First-principles data

Crystal; Symmetry; Functional; Magnetic moment per atom [μB/atom]
Cu2ZnO2; P21212, No. 18; r²SCAN; 0.00